Computed values

tetragonal SrPt2Ge2 (I4/mmm); r2SCAN; formation energy: -0.82 eV atom⁻¹
cubic Sr2NiWO6; r2SCAN+U; shear modulus μ: 84 GPa; modulus of elasticity: 215 GPa
Sr2AgCd (Fm-3m); r2SCAN; magnetic moment per atom: 0.00 μB per atom
kesterite Ag2ZnGeS4; r2SCAN; volumetric mass density: 4.66 g/cm³; ΔE vs. competing phases: -19 meV per atom; crystal binding energy relative to isolated atoms: 3.35 eV atom⁻¹; vs experiment: Ag2ZnGeS4 (tetragonal): density = 4.6799 g/cm³ (calculated from X-ray lattice parameters)